Computed values

With r²SCAN+rVV10, we obtain for adsorbed CHF3 on the hydroxylated (-111) surface of monoclinic HfO2, with 2.3 terminal and 2.3 bridging OH groups per nm² (molecular adsorption, coverage 0.76 nm⁻²) a minimum F-Hf distance between adsorbate F and surface Hf of 2.45 Å, a largest C-F bond length change, adsorbed minus free molecule of 0.047 Å and a largest C-H bond length change, adsorbed minus free molecule of -0.002 Å.